DFT results

PBEsol predicts that ordered HfAs0.5P0.5 (P6_3/mmc, no. 194) has an elastic constant C33 of 253.1 GPa, an elastic constant C44 of 140.2 GPa, a Poisson's ratio (Hill average) of 0.256, a longitudinal speed of sound in a polycrystal of 4.982 km/s, a transverse speed of sound in a polycrystal of 2.854 km/s and an elastic Debye temperature of 358.5 K.

PBEsol predicts that Al2InPSb2 (P3m1, no. 156) has an elastic constant C33 of 110.8 GPa, an elastic constant C44 of 24.30 GPa, a Poisson's ratio (Hill average) of 0.290, a Vickers hardness (empirical estimate) of 4.108 GPa, a longitudinal speed of sound in a polycrystal of 4.559 km/s and a transverse speed of sound in a polycrystal of 2.481 km/s.

PBEsol predicts that C2Ga13 (R-3m, no. 166) has an elastic constant C33 of 135.2 GPa, an elastic constant C44 of 29.94 GPa, a Poisson's ratio (Hill average) of 0.312, a longitudinal speed of sound in a polycrystal of 4.639 km/s, a transverse speed of sound in a polycrystal of 2.426 km/s and an elastic Debye temperature of 301.1 K.

PBEsol predicts that Ga2Al2P3Sb (P3m1) has an elastic constant C33 of 154.8 GPa, an elastic constant C44 of 32.08 GPa, a Poisson's ratio (Hill average) of 0.284 and a Vickers hardness (empirical estimate) of 5.624 GPa.